{"formula": "MgO", "case": "nearest-neighbor Na_Mg–Na_Mg pair, charge 0, spin 1, about D2h symmetry, nucleus: Mg with 6 O at 2.03 to 2.12 Å, 2.05 Å from the atom with the most spin, mean of 4 alike", "xc": "r2SCAN on HSE06 geometries", "remark": "HSE06, which gave the structure, may spread the hole too far", "e²qQ/h for ²⁵Mg [MHz]": -3.27, "Voronoi spin population of the atom [electrons]": -0.002}